First-principles data

* Au3 Sb4 Sc3 in I-43d: r²SCAN electron effective mass mn* (density of states) 0.56 m₀, effective density of states at the conduction band edge at 300 K 1.1e+19 per cm³, energy of the next conduction band above the lowest one 0.00 eV, effective mass of a hole (m*h) 1.1 m₀, hole density-of-states effective mass 6.0 m₀, effective valence band density of states (300 K) 3.7e+20 per cm³
* C11H16ClN5O2 in Cc: r2SCAN+rVV10 shifted to the HSE06 gap photon energy at which the direct absorption coefficient reaches 1 μm⁻¹ 4.88 eV, computed E_onset − Eg 0.07 eV, photon energy at which the direct absorption coefficient reaches 10 μm⁻¹ 5.01 eV, α at 589 nm (direct transitions only) 0.00 per μm, ideal solar cell efficiency η (thickness L = 0.5 μm, direct absorption) 0.0 %
* As1 Ge1 Ni6 in P4/mmm: r²SCAN colour parameter L* 85, CIE 1976 a* coordinate 0.00, b* 9, CIELAB chroma C* 9
* Cr1 F6 In1 Sb1 in P1: r2SCAN+U+rVV10 convex hull distance ΔE_hull 259 meV atom⁻¹, density 4.66 g/cm³, SOC-corrected formation energy -2.339 eV atom⁻¹
* Ba4 Ca1 La3 Te8 in R-3m: r2SCAN+rVV10 mean Bader effective charge QB of Ba 1.31 e, mean Bader effective charge QB of Ca 1.47 e, mean Bader effective charge QB of La 1.62 e, mean Bader effective charge QB of Te -1.44 e
* C2H9N9O in P-1: r2SCAN+rVV10 convex hull distance ΔE_hull 208 meV atom⁻¹, crystal binding energy relative to isolated atoms 4.07 eV atom⁻¹, density 1.72 g/cm³
* Ag4 Au1 Mg1 in C2/m: r²SCAN mean Bader effective charge QB of Mg 1.59 e, mean Bader effective charge QB of Ag -0.22 e, mean Bader effective charge QB of Au -0.69 e
* P1 S2 Se2 Y1 in P-1: r2SCAN+rVV10 mean Bader effective charge QB of Y 2.00 e, mean Bader effective charge QB of P 0.97 e, mean Bader effective charge QB of Se -0.57 e, mean Bader effective charge QB of S -0.91 e